- Cu2ZnSiTe2Se2 in C2, carriers: holes: HSE06 hole mass in HSE06, in the lightest direction 0.20 mₑ, hole mass in HSE06, in the heaviest direction 1.15 mₑ, assured density-of-states mass of the holes in HSE06 0.42 mₑ, complexity factor of the holes in HSE06 1.1, assured complexity factor of the holes in HSE06 1.1, least vertical distance from the holes' band to the next, near its edge, in HSE06 0.08 eV
- (001)-oriented Th3RuTe2 surface in C2/m: r2SCAN+rVV10 work function 4.44 eV
- AuVP2Se6 in P1: HSE06 calculated least direct gap 1.62 eV
- (105)-oriented LuNi2Ge2 surface in I4/mmm, ISPIN = 1: r2SCAN+rVV10 surface energy 1.58 J/m2
- ZrB in R-3m: r2SCAN+rVV10 shear modulus 95 GPa, Young's modulus 237 GPa
- AgCdGaTe3 in Cm: G0W0 from r2SCAN (with r2SCAN's spin-orbit coupling added) calculated least direct gap by G0W0 with spin-orbit coupling 0.68 eV, calculated excess of the least direct gap over the band gap by G0W0 with spin-orbit coupling 0.00 eV
- ZnGaAsS in R3m: HSE06 calculated least direct gap 1.84 eV, density 4.66 g/cm³, energy above competing phases 39 meV/atom
- MgAs2O6 in P-31m: QSGW least direct gap by QSGW 7.71 eV
- Cu3Ag7 in C2/m, no spin: r²SCAN calculated band gap 0.00 eV
- MgCu2-type BaPd2: r²SCAN shear modulus 27 GPa, Young's modulus 72 GPa
- (120)-oriented Ca2Cu3Ge5 surface in Ibam: r²SCAN work function 3.98 eV
- Ag2SnSe3 in Cc: HSE06 calculated band gap 1.23 eV; vs observed: Ag2SnSe3 (phase not stated): band gap = 0.84 eV (77 K, photoelectric measurements)
- Pb4Sn11TaTe16 in Cm: r2SCAN+rVV10 volume 32.1 Å³/atom
- Sr3MgGeN4 in Pnna: HSE06 calculated least direct gap 2.58 eV, calculated band gap with spin-orbit coupling 2.58 eV
- RbGa3 in I-4m2: r2SCAN+rVV10 bulk modulus 40 GPa
- HfTaSi in Fmmm, neutral hafnium vacancy (VHf): r²SCAN change of the net moment by a vacancy 0.00 μB
- KBiS2 in R-3m: a fit to the RPA's screening (on r2SCAN's bands) inverse range of the screening 1.19 Å⁻¹
- C2N2 in Pbca: HSE06 calculated band gap 5.91 eV
- (10-14)-oriented In6SnBr8 surface in R-3: r2SCAN+rVV10 surface energy 0.18 J/m2
- Ag2BeSiSe4 in I-4: HSE06 calculated band gap 2.47 eV
- (210)-oriented BaPdSi surface in P213: r²SCAN surface energy 0.96 J/m2
- sylvanite (AgAuTe4): r²SCAN energy of formation -0.09 eV/atom
- Hf2Nb2C3 in R-3m: r²SCAN density 10.42 g/cm³, energy above competing phases 9 meV/atom, states at Fermi level 0.24 per eV per atom
- ScTiP in Pnma: r2SCAN+rVV10 volume 16.6 Å³/atom